crystal	case	functional	remark	enthalpy at 298 K relative to the separated reactants [kJ/mol]
an intermediate of the gas-phase ligand exchange NbCl5 + AlH(CH3)2 → NbHCl4 + Al(CH3)2Cl	singlet, with both the old and the new bonds	PW6B95-D3(BJ)//ωB97X-D3(BJ)	not checked against measurements	-142.4
gas-phase adduct of PtCl₂(CO)₂ with N₂H₄ preceding protonolysis to Pt(NH₂NH)Cl(CO)₂ and HCl	spin multiplicity 1	ωB97M-V//ωB97X-D3(BJ)	not checked against measurements	-28.3
pre-reactive complex for gas-phase ligand exchange between HfCl$_{4}$ and Zn(C$_{2}$H$_{5}$)$_{2}$ to form Hf(C$_{2}$H$_{5}$)Cl$_{3}$ and Zn(C$_{2}$H$_{5}$)Cl	multiplicity = 1	r2SCAN-D4//ωB97X-D3(BJ)	not checked against measurements	-25.2
reactant complex of the gas-phase reaction RuCp2 + C6H5OH → Ru(OC6H5)Cp + CpH	singlet; second reactant: a molecular model of a phenolic hydroxyl; surface modeled: an oxidised carbon mask, or a resist	PBE0-D3(BJ)//ωB97X-D3(BJ)	not checked against measurements	-32.4
reactant complex of the gas-phase reaction Si(CH3)3(N(CH3)2) + Si(OH)(NH2)3 → Si(CH3)3(OSi(NH2)3) + HN(CH3)2	singlet; second reactant: a molecular model of a silanol on nitride; surface modeled: silicon nitride	PBE0-D3(BJ)//ωB97X-D3(BJ)	not checked against measurements	-40.2
product complex (PC) for the ligand exchange NbBr$_{5}$(g) + Zn(C$_{2}$H$_{5}$)$_{2}$(g) → Nb(C$_{2}$H$_{5}$)Br$_{4}$(g) + Zn(C$_{2}$H$_{5}$)Br(g)	multiplicity = 1	PW6B95-D3(BJ)//ωB97X-D3(BJ)	not checked against measurements	-128.4
reactant complex of the gas-phase reaction HfCpCl3 + Si(NH2)(OSiH3)3 → Hf(NH2)Cl3 + Si(OSiH3)3(cyclo[CHCHCHCHCH])	singlet; second reactant: a molecular model of an amino group on oxide; surface modeled: silicon oxynitride	ωB97M-V//ωB97X-D3(BJ)	not checked against measurements	-62.4
product complex (PC) for the ligand exchange GaF$_{3}$(g) + Si$_{2}$H$_{6}$(g) → GaHF$_{2}$(g) + SiH$_{3}$SiH$_{2}$F(g)	multiplicity = 1	PW6B95-D3(BJ)//ωB97X-D3(BJ)	not checked against measurements	-119.5
reactant complex of the gas-phase abstraction Ir(EtCp)(cod) + H → Ir(cyclo[C(CH2CH2)CHCHCHCH])(cod) + H2	doublet; cod: 1,5-cyclooctadiene	PW6B95-D3(BJ)//ωB97X-D3(BJ)	not checked against measurements	-0.7
gas-phase AlCl₃···Al(C₂H₅)₃ adduct formed prior to ligand exchange to Al(C₂H₅)Cl₂ and Al(C₂H₅)₂Cl	spin multiplicity 1	ωB97M-V//ωB97X-D3(BJ)	not checked against measurements	-55.8
gas-phase adduct of Ta(CH$_{3}$)$_{3}$Cl$_{2}$ with Si$_{2}$H$_{6}$ preceding the silylation step that forms Ta(SiH$_{3}$)(CH$_{3}$)$_{3}$Cl and SiH$_{3}$Cl	multiplicity = 1	PW6B95-D3(BJ)//ωB97X-D3(BJ)	not checked against measurements	-13.2
the reactant complex of the gas-phase reaction Hf(CH3O)3Cp + cyclo[OSiH2OSiH2OSiH2] → Hf(OSiH2OSiH2OSiH2OCH3)(CH3O)2Cp	singlet; second reactant: a molecular model of a siloxane ring of three Si; surface modeled: silica	r2SCAN-D4//ωB97X-D3(BJ)	not checked against measurements	-53.3